First-principles data

Q: What does r²SCAN give for ZrTi<sub>2</sub>B<sub>4</sub>C (No. 166)?
A: The modulus of rigidity is 234 GPa and the Young's modulus (Y) is 536 GPa.

Task: estimate the r²SCAN result for wollastonite (monocalcium silicate) (No. 2).
Answer: modulus of rigidity 51 GPa and Young's modulus (Y) 131 GPa

Task: estimate the r²SCAN result for YVB<sub>4</sub> (No. 191).
Answer: modulus of rigidity 221 GPa and Young's modulus (Y) 496 GPa

Task: estimate the r²SCAN result for CsAu<sub>3</sub>In<sub>6</sub> (No. 166).
Answer: modulus of rigidity 14 GPa and Young's modulus (Y) 37 GPa

Q: What does r²SCAN+rVV10 give for GaHf<sub>3</sub>N<sub>2</sub> (No. 194)?
A: The modulus of rigidity is 133 GPa and the Young's modulus (Y) is 327 GPa.

When WB (β, orthorhombic Bf CrB-type, Cmcm) is measured, the Young's modulus is 608 GPa.
Task: estimate the r²SCAN result for tungsten monoboride (WB) (No. 62).
Answer: modulus of rigidity 155 GPa and Young's modulus (Y) 407 GPa

Task: estimate the r²SCAN+rVV10 result for molybdic anhydride (MoO<sub>3</sub>) (No. 161).
Answer: modulus of rigidity 31 GPa and Young's modulus (Y) 75 GPa

Task: estimate the r²SCAN result for La<sub>2</sub>MoO<sub>6</sub> (No. 142).
Answer: modulus of rigidity 48 GPa and Young's modulus (Y) 125 GPa